Relaxed structures from a DFT study of Fe on Al's site in Al4Sb3As (P-43m)

They can include metastable forms and reference structures, such as a clean host or a free molecule. Learned potentials proposed many of the starting structures, and made any amorphous part.

A periodic cell (Al23As6FeSb18, net moment 5 μB), relaxed in HSE06:
48
Lattice="-6.0351 -6.0351 6.0351 -6.0351 6.0351 6.0351 -6.0351 0 -12.0703" pbc="T T T"
Sb -9.045 -0.011 -9.045
Al -10.62 -1.46 -7.466
Al -7.474 1.458 -7.494
Sb -9.053 -3.024 -5.988
As -12.068 0.004 -6.031
As -6.033 0.01 -6.04
Sb -9.048 3.022 -6.041
Fe -10.661 -4.628 -4.63
Al -13.501 -1.46 -4.582
Al -7.473 -1.438 -4.58
Al -10.616 1.457 -4.583
Al -4.589 1.461 -4.588
Sb -12.017 -3.023 -3.024
Sb -6.03 -3.014 -3.017
Sb -15.078 -0.011 -3.01
Sb -9.046 0.006 -3.015
Sb -3.029 0 -3.029
Sb -12.076 3.022 -3.017
Al -10.626 4.601 -1.462
Al -4.583 -1.45 -1.449
Al -10.607 -1.44 -1.439
Al -13.524 1.455 -1.439
Al -7.48 1.458 -1.449
Sb -9.044 -3.014 0.005
As -12.067 0.007 0.002
As -6.033 0.001 -0.002
Sb -9.053 3.031 -0.01
Al -13.527 -1.435 1.445
Al -10.614 1.458 1.448
Al -7.486 4.587 1.447
Al -7.475 -1.45 1.455
Al -4.578 1.442 1.451
Sb -12.073 -3.003 3.017
Sb -6.032 -3.023 3.026
Sb -15.09 0.046 3.012
Sb -9.048 0.002 3.016
Sb -6.039 3.007 3.004
Al -7.493 -4.598 4.577
Al -10.612 -1.45 4.59
Al -13.505 1.458 4.597
Al -7.483 1.452 4.586
Al -4.595 4.572 4.575
Sb -9.045 -3.022 6.038
As -12.064 -0.002 6.04
Sb -9.063 3.006 6.035
As -6.057 6.009 6.01
Al -10.616 1.443 7.495
Al -7.495 4.573 7.473

A periodic cell (Al23As6FeSb18, charge -1, net moment 4 μB), relaxed in HSE06 with forces of up to 0.13 eV/Å left:
48
Lattice="-6.0351 -6.0351 6.0351 -6.0351 6.0351 6.0351 -6.0351 0 -12.0703" pbc="T T T"
Sb -9.031 0.008 -9.062
Al -10.577 -1.443 -7.469
Al -7.46 1.493 -7.506
As -6.022 0.017 -6.054
Sb -9.06 -3.003 -5.993
As -12.066 0 -6.032
Sb -9.045 3.023 -6.031
Fe -10.672 -4.635 -4.643
Al -7.478 -1.433 -4.613
Al -10.615 1.459 -4.583
Al -4.579 1.456 -4.604
Al -13.501 -1.444 -4.544
Sb -12.023 -3.005 -3.029
Sb -6.048 -3.008 -3.016
Sb -15.092 0.009 -2.997
Sb -9.046 0.001 -3.014
Sb -3.025 -0.002 -3.031
Sb -12.067 3.023 -3.015
Al -4.583 -1.459 -1.453
Al -10.588 4.599 -1.465
Al -10.641 -1.435 -1.444
Al -13.535 1.492 -1.425
Al -7.482 1.452 -1.449
Sb -9.044 -3.005 -0.01
As -12.082 0.014 0.015
As -6.03 -0.004 -0.002
Sb -9.057 3.008 0.007
Al -4.566 1.443 1.437
Al -7.486 4.575 1.447
Al -7.476 -1.459 1.456
Al -13.531 -1.436 1.483
Al -10.63 1.453 1.461
Sb -12.058 -3.024 3.016
Sb -6.027 -3.01 3.04
Sb -15.098 0.029 3.006
Sb -9.05 -0.002 3.02
Sb -6.031 2.996 2.998
Al -7.484 -4.609 4.584
Al -10.612 -1.46 4.593
Al -13.528 1.43 4.577
Al -7.478 1.446 4.59
Al -4.603 4.567 4.58
Sb -9.029 -3.01 6.042
As -12.068 -0.006 6.04
Sb -9.069 2.994 6.038
As -6.07 5.985 5.998
Al -10.63 1.442 7.503
Al -7.489 4.567 7.464

A periodic cell (Al23As6FeSb18, charge -2, net moment 3 μB), relaxed in HSE06 with forces of up to 0.16 eV/Å left:
48
Lattice="-6.0351 -6.0351 6.0351 -6.0351 6.0351 6.0351 -6.0351 0 -12.0703" pbc="T T T"
Sb -9.028 0.012 -9.067
Al -10.55 -1.453 -7.464
Al -7.457 1.517 -7.513
As -6.026 0.017 -6.061
Sb -9.088 -3.038 -5.976
As -12.061 -0.009 -6.031
Sb -9.054 3.027 -6.03
Fe -10.653 -4.616 -4.618
Al -7.495 -1.449 -4.648
Al -10.615 1.46 -4.583
Al -4.578 1.451 -4.613
Al -13.492 -1.456 -4.52
Sb -12.004 -3.038 -3.052
Sb -6.065 -3.008 -3.014
Sb -15.088 0.01 -2.992
Sb -9.053 -0.018 -3.019
Sb -3.021 0.003 -3.034
Sb -12.065 3.027 -3.024
Sb -6.025 3.006 -3.025
Al -4.581 -1.467 -1.462
Al -10.679 -1.447 -1.455
Al -7.491 1.444 -1.459
Al -10.576 4.609 -1.479
Al -13.542 1.518 -1.42
Sb -9.047 -3.005 -0.023
As -18.096 0.002 0.004
As -12.091 0.019 0.018
As -6.03 -0.006 -0.008
Sb -9.064 3.001 0.007
Al -4.559 1.445 1.431
Al -7.484 4.566 1.45
Al -7.481 -1.464 1.451
Al -13.55 -1.424 1.498
Al -10.641 1.452 1.466
Sb -6.031 -3.005 3.043
Sb -9.052 -0.003 3.022
Sb -15.122 0.054 2.987
Sb -6.02 2.995 3.004
Al -7.461 -4.632 4.599
Al -10.614 -1.467 4.596
Al -13.54 1.4 4.571
Al -7.473 1.444 4.596
Al -4.621 4.596 4.604
Sb -9.019 -3.01 6.035
As -12.062 -0.007 6.05
Sb -9.064 2.998 6.045
Al -7.462 4.596 7.441
Al -10.626 1.444 7.513

A periodic cell (Al23As6FeSb18, charge +2, net moment 3 μB), relaxed in HSE06 with forces of up to 0.11 eV/Å left:
48
Lattice="-6.0351 -6.0351 6.0351 -6.0351 6.0351 6.0351 -6.0351 0 -12.0703" pbc="T T T"
Sb -9.049 -0.048 -9.009
Al -7.481 1.411 -7.463
Sb -9.047 3.034 -6.053
As -12.072 0.032 -6.026
As -6.036 0.022 -6.009
Sb -9.035 -3.06 -5.949
Fe -10.725 -4.665 -4.687
Al -10.61 1.464 -4.577
Al -4.594 1.486 -4.565
Al -7.453 -1.425 -4.534
Sb -11.982 -3.051 -3.018
Sb -15.054 -0.045 -3.011
Sb -9.041 0.025 -3.012
Sb -3.052 -0.006 -3.033
Sb -12.092 3.032 -3.01
Al -10.689 4.628 -1.454
Al -10.554 -1.436 -1.425
Al -4.593 -1.432 -1.437
Al -13.492 1.396 -1.443
Al -7.469 1.471 -1.444
Sb -9.031 -3.028 0.023
As -12.024 0.01 -0.009
As -6.039 0.004 0.004
Sb -9.04 3.078 -0.047
Al -13.497 -1.422 1.383
Al -10.581 1.477 1.431
Al -7.487 4.613 1.444
Al -7.465 -1.443 1.461
Al -4.594 1.432 1.475
Sb -6.039 -3.053 3.023
Sb -12.093 -2.965 3.025
Sb -9.041 0.006 3.009
Sb -15.097 0.108 2.98
Sb -12.039 3.006 3.015
Sb -6.058 3.013 2.994
Al -7.524 -4.604 4.56
Al -4.667 -1.474 4.627
Al -10.604 -1.436 4.59
Al -13.463 1.485 4.63
Al -7.496 1.462 4.575
Al -4.597 4.557 4.556
Sb -9.056 -3.045 6.04
As -12.051 -0.006 6.046
Sb -9.076 3.003 6.026
As -6.078 5.992 5.991
Al -7.453 -1.469 7.425
Al -10.597 1.434 7.491
Al -7.521 4.557 7.478

A periodic cell (Al23As6FeSb18, charge +1, net moment 4 μB), relaxed in DD-RSH-CAM:
48
Lattice="-6.0351 -6.0351 6.0351 -6.0351 6.0351 6.0351 -6.0351 0 -12.0703" pbc="T T T"
Sb -9.051 -0.032 -9.017
Al -7.517 1.461 -7.453
Al -10.651 -1.485 -7.422
Sb -8.937 -3.074 -6.003
As -12.076 -0.008 -6.007
As -6.048 0.038 -6.029
Sb -9.09 3.032 -6.032
Fe -10.713 -4.625 -4.666
Al -13.495 -1.488 -4.568
Al -7.448 -1.424 -4.568
Al -10.618 1.446 -4.578
Al -4.593 1.481 -4.587
Sb -12.049 -3.052 -2.955
Sb -15.077 -0.021 -3.009
Sb -9.048 -0.001 -3.019
Sb -3.047 0.005 -3.041
Sb -12.072 3.034 -3.041
Al -13.46 1.41 -1.476
Al -7.481 1.461 -1.46
Al -10.685 4.649 -1.471
Al -10.589 -1.457 -1.438
Al -4.58 -1.434 -1.442
Sb -9.032 -3.009 0.021
As -12.021 0.008 -0.011
As -6.038 0.006 -0.007
Sb -9.051 3.071 -0.048
Al -1.484 -1.466 1.431
Al -13.511 -1.423 1.381
Al -10.599 1.476 1.438
Al -7.484 4.604 1.445
Al -7.462 -1.439 1.465
Al -4.584 1.423 1.457
Sb -12.088 -2.974 3.014
Sb -6.036 -3.035 3.042
Sb -9.047 0.01 3.01
Sb -15.026 0.057 3.024
Sb -12.041 3.03 3.017
Sb -6.049 2.994 2.987
Al -7.521 -4.605 4.565
Al -10.608 -1.44 4.596
Al -7.481 1.446 4.592
Al -13.467 1.498 4.625
Al -4.615 4.563 4.551
Sb -9.048 -3.028 6.042
As -12.06 0.004 6.044
Sb -9.076 2.993 6.036
As -6.098 5.972 5.973
Al -10.614 1.441 7.505

A periodic cell (Al23As6FeSb18, net moment 5 μB), relaxed in DD-RSH-CAM with forces of up to 0.11 eV/Å left:
48
Lattice="-6.0351 -6.0351 6.0351 -6.0351 6.0351 6.0351 -6.0351 0 -12.0703" pbc="T T T"
Sb -9.047 -0.005 -9.048
Al -10.617 -1.454 -7.472
Al -7.483 1.459 -7.484
Sb -9.031 -3.01 -6.014
As -12.068 0.002 -6.033
As -6.032 0.01 -6.04
Sb -9.052 3.023 -6.034
Fe -10.659 -4.625 -4.627
Al -13.509 -1.452 -4.581
Al -7.469 -1.435 -4.579
Al -10.617 1.452 -4.584
Al -4.588 1.46 -4.59
Sb -12.048 -3.005 -3.002
Sb -6.029 -3.014 -3.017
Sb -15.082 -0.005 -3.011
Sb -9.046 0.007 -3.014
Sb -3.03 -0.005 -3.031
Sb -12.069 3.024 -3.021
Al -10.622 4.595 -1.454
Al -10.608 -1.436 -1.435
Al -4.586 -1.449 -1.448
Al -13.513 1.456 -1.45
Al -7.478 1.457 -1.447
Sb -9.044 -3.012 0.006
As -12.068 0.009 0.003
As -6.034 0.002 0
Sb -9.052 3.026 -0.005
Al -13.516 -1.444 1.448
Al -4.579 1.443 1.448
Al -10.615 1.456 1.448
Al -7.485 4.587 1.445
Al -7.476 -1.449 1.454
Sb -12.068 -3.009 3.02
Sb -6.032 -3.019 3.025
Sb -15.069 0.021 3.027
Sb -9.049 0.002 3.016
Sb -6.043 3.006 3.002
Al -7.501 -4.593 4.57
Al -10.612 -1.45 4.589
Al -7.483 1.449 4.587
Al -13.501 1.46 4.601
Al -4.592 4.565 4.568
Sb -9.046 -3.019 6.038
As -12.062 -0.003 6.04
Sb -9.065 3.005 6.03
As -6.072 5.994 5.995
Al -10.618 1.445 7.494
Al -7.502 4.567 7.477

A periodic cell (Al23As6FeSb18, charge -1, net moment 4 μB), relaxed in DD-RSH-CAM with forces of up to 0.19 eV/Å left:
48
Lattice="-6.0351 -6.0351 6.0351 -6.0351 6.0351 6.0351 -6.0351 0 -12.0703" pbc="T T T"
Sb -9.03 0.012 -9.066
Al -10.579 -1.434 -7.478
Al -7.471 1.493 -7.494
As -6.019 0.02 -6.055
Sb -9.03 -2.977 -6.024
As -12.067 0 -6.033
Sb -9.051 3.026 -6.026
Fe -10.675 -4.637 -4.645
Al -7.469 -1.424 -4.61
Al -10.616 1.456 -4.584
Al -4.577 1.457 -4.606
Al -13.51 -1.435 -4.546
Sb -12.054 -2.979 -2.999
Sb -6.047 -3.007 -3.014
Sb -15.095 0.012 -2.995
Sb -9.045 0.002 -3.013
Sb -3.031 -0.006 -3.036
Sb -12.061 3.025 -3.02
Sb -6.017 3.007 -3.015
Al -4.585 -1.457 -1.452
Al -10.587 4.59 -1.453
Al -10.638 -1.426 -1.434
Al -13.523 1.491 -1.435
Al -7.48 1.451 -1.447
Sb -9.041 -3.003 -0.008
As -12.083 0.017 0.019
As -6.031 -0.004 -0.002
Sb -9.054 3.002 0.012
Al -4.566 1.443 1.433
Al -7.485 4.575 1.446
Al -7.475 -1.456 1.456
Al -13.52 -1.445 1.484
Al -10.631 1.453 1.464
Sb -6.029 -3.008 3.04
Sb -15.07 0.002 3.034
Sb -9.05 -0.002 3.02
Sb -6.036 2.99 2.992
Al -7.495 -4.61 4.573
Al -10.611 -1.458 4.593
Al -13.517 1.432 4.588
Al -7.479 1.444 4.589
Al -4.606 4.558 4.57
Sb -9.029 -3.009 6.04
As -12.063 -0.008 6.044
Sb -9.075 2.99 6.033
As -6.095 5.962 5.973
Al -10.633 1.443 7.505
Al -7.499 4.558 7.461

A periodic cell (Al23As6FeSb18, charge -2, net moment 3 μB), relaxed in DD-RSH-CAM:
48
Lattice="-6.0351 -6.0351 6.0351 -6.0351 6.0351 6.0351 -6.0351 0 -12.0703" pbc="T T T"
Sb -9.035 0.02 -9.065
Al -10.576 -1.449 -7.48
Al -7.476 1.512 -7.493
As -6.035 0.019 -6.055
Sb -9.039 -3.001 -6.021
As -12.061 -0.009 -6.032
Sb -9.057 3.028 -6.021
Fe -10.672 -4.645 -4.635
Al -7.476 -1.439 -4.614
Al -10.62 1.464 -4.589
Al -4.59 1.452 -4.618
Al -13.502 -1.455 -4.548
Sb -3.034 0.004 -3.054
Sb -12.042 -2.995 -2.996
Sb -6.053 -3.002 -3.005
Sb -15.076 0.011 -2.992
Sb -9.056 -0.007 -3.021
Sb -12.053 3.029 -3.03
Sb -6.023 3.007 -3.02
Al -4.574 -1.447 -1.456
Al -7.489 1.436 -1.454
Al -10.645 -1.429 -1.429
Al -13.514 1.511 -1.434
Al -10.591 4.59 -1.445
Sb -9.043 -3.004 -0.01
As -12.077 0.03 0.025
As -6.031 -0.015 -0.013
Sb -9.055 3.002 0.013
Al -4.567 1.433 1.422
Al -7.48 4.584 1.447
Al -13.524 -1.437 1.484
Al -7.482 -1.442 1.451
Al -10.631 1.456 1.473
Sb -6.031 -3.003 3.032
Sb -9.049 -0.001 3.028
Sb -6.026 2.986 2.991
Sb -15.067 0.01 3.052
Al -7.499 -4.607 4.564
Al -10.618 -1.446 4.594
Al -13.509 1.419 4.599
Al -7.468 1.44 4.599
Al -4.605 4.564 4.567
Sb -9.032 -3.006 6.035
Sb -9.073 2.989 6.042
As -6.103 5.977 5.956
As -12.051 -0.007 6.056
Al -10.622 1.432 7.52
Al -7.496 4.57 7.458

A periodic cell (Al23As6FeSb18, charge +2, net moment 3 μB), relaxed in DD-RSH-CAM:
48
Lattice="-6.0351 -6.0351 6.0351 -6.0351 6.0351 6.0351 -6.0351 0 -12.0703" pbc="T T T"
Sb -9.051 -0.038 -9.006
Al -10.673 -1.482 -7.426
Al -7.519 1.464 -7.449
Sb -8.94 -3.061 -6.011
As -12.071 -0.005 -5.999
As -6.046 0.046 -6.02
Sb -9.088 3.033 -6.027
Fe -10.717 -4.627 -4.669
Al -13.497 -1.474 -4.574
Al -7.446 -1.409 -4.565
Al -10.615 1.453 -4.571
Al -4.592 1.482 -4.584
Sb -12.042 -3.065 -2.966
Sb -15.078 -0.022 -3.013
Sb -9.049 -0.005 -3.015
Sb -3.053 -0.007 -3.043
Sb -12.074 3.035 -3.033
Al -13.47 1.407 -1.477
Al -7.478 1.46 -1.464
Al -10.697 4.67 -1.473
Al -10.591 -1.449 -1.439
Al -4.589 -1.43 -1.435
Sb -9.04 3.075 -0.052
Sb -9.031 -3.021 0.019
As -12.021 0.006 -0.017
As -6.046 -0.003 -0.01
Al -1.487 -1.453 1.431
Al -13.494 -1.419 1.388
Al -10.602 1.476 1.421
Al -7.473 4.619 1.442
Al -7.468 -1.432 1.463
Al -4.6 1.408 1.452
Sb -12.081 -2.983 3.017
Sb -6.041 -3.04 3.032
Sb -9.046 0.017 3.011
Sb -15.022 0.056 3.014
Sb -12.042 3.014 3.011
Sb -6.051 2.986 2.99
Al -7.516 -4.607 4.562
Al -10.605 -1.437 4.601
Al -7.475 1.444 4.603
Al -13.457 1.484 4.639
Al -4.609 4.577 4.557
Sb -9.075 2.99 6.031
As -6.104 5.969 5.96
Sb -9.045 -3.054 6.051
As -12.044 0 6.052
Al -10.61 1.446 7.505
